the reaction Ir(CH2CHCHCH2)(Cp)* → Ir(CH2CHCHCH)(Cp)* + H* on Ir(100) was studied in r2SCAN+rVV10//rev-vdW-DF2 (remark: the same calculation in rev-vdW-DF2 missed its lab check), where its forward barrier Ea,fwd, referenced to the adsorbed reactant equals 1.56 eV and its transition-state energy relative to the gas-phase reactant equals -0.33 eV.

Within RPBE//rev-vdW-DF2, the bond-breaking step CH₃CH₂OH* → CH₃CH₂O* + H* on oxygen-precovered molybdenum (110), 10.7 O nm⁻² (1.12 nm² cell) (remark: the layer has a lower arrangement that the search missed) is found to have a forward barrier Ea,fwd, referenced to the adsorbed reactant of 0.83 eV and an ETS(covered) − ETS(clean), both relative to the gas phase of 0.46 eV.

the elementary step HCOOH* → HCO* + OH* over Ru(101̄5) at a PhEt precoverage of 1.8 per nm² (1.69 nm² cell, PhEt: ethylbenzene) was studied in optB88-vdW//rev-vdW-DF2 (remark: the same calculation in rev-vdW-DF2 missed its lab check on clean surfaces' barriers; an adsorbed state may be short-lived), where its forward barrier Ea,fwd, referenced to the adsorbed reactant equals 0.23 eV.

CHCCH(CH)O(ads) → CHCHO(ads) + CHC(ads) on Rh(100) was studied in r2SCAN+rVV10//rev-vdW-DF2 (remark: the same calculation in rev-vdW-DF2 missed its lab check), where its forward barrier Ea,fwd, referenced to the adsorbed reactant equals 0.60 eV.

Within RPBE//rev-vdW-DF2, the splitting of surface-bound AlH(CH₃)₂ into surface-bound Al(CH₃)₂ and H on the Al/Ir-terminated (110) face of IrAl already carrying 15.6 adsorbed iridium atoms per square nanometer (1.02 nm² cell) (remark: a bond is so stretched that an adsorbate may be little more than its pieces; a pose with a barely broken bond is lower; an adsorbed state may be short-lived; it may split as it lands) is found to have a forward barrier Ea,fwd, referenced to the adsorbed reactant of 0.43 eV.

Within optB88-vdW//rev-vdW-DF2, the elementary step Si₃H₈* → SiH₃SiH₂SiH₂* + H* on the Si termination of NiSi₂(111) at 8.7 nm⁻² Cl precoverage (1.15 nm² cell) (remark: the same calculation in rev-vdW-DF2 missed its lab check on clean surfaces' barriers; the surface itself rearranges; the layer rearranges into a higher form than its reference, and a lower one may exist) is found to have a forward barrier Ea,fwd, referenced to the adsorbed reactant of 1.70 eV, an Ea,rev (from separately adsorbed products) of 0.90 eV, a transition-state energy relative to the gas-phase reactant of 1.18 eV and an ETS(covered) − ETS(clean), both relative to the gas phase of 1.00 eV.

the reaction Al(iPr-amd)Cl* → AlCl* + iPr-amd* on Al/Cu-terminated θ-CuAl2(101) (iPr-amd: N,N'-diisopropylacetamidinate) was studied in r2SCAN+rVV10//rev-vdW-DF2 (remark: the same calculation in rev-vdW-DF2 missed its lab check), where its forward barrier Ea,fwd, referenced to the adsorbed reactant equals 1.50 eV.

the reaction (EtCp)* → cyclo[C(CHCH3)CHCHCHCH]* + H* on Co/Si-terminated CoSi2(110) was studied in r2SCAN+rVV10//rev-vdW-DF2 (remark: the same calculation in rev-vdW-DF2 missed its lab check), where its forward barrier Ea,fwd, referenced to the adsorbed reactant equals 0.07 eV.